Calculated properties

With LAK with a full core hole on r2SCAN geometries, we obtain for an O atom (neighbours In at 2.07 Å (which has 5 O), In at 2.12 Å (5 O), In at 2.16 Å (5 O)) in InGaZnO$_4$ (amorphous, low density, 4.75 g/cm³) (undefected host, quenched structure no. 8, broadening width 1 eV, energies corrected to reproduce the experimental peak in ZnO) (remark: such values missed their lab check; a learned potential made the glass) an O K-edge onset energy (σ = 0.25 Mb) of 531.27 eV, an absorption-weighted mean photon energy ⟨E⟩ at the O K edge from 528 to 548 eV of 538.12 eV, an O K-edge XAS peak position (1st of 2 peaks) of 533.0 eV and an O K-edge NEXAFS peak energy (2nd peak out of 2) of 538.8 eV.